DFT results

RPA@PBEsol gives TiFeRhGe in F-43m (remark: doubtful: it includes the strain energy of another functional's geometry) an E_f of -0.54 eV/atom. HSEsol gives Ca2SnSe4 in Cmmm a calculated E_g (direct) of 1.129 eV and a median photon energy of the optical transitions of 5.871 eV.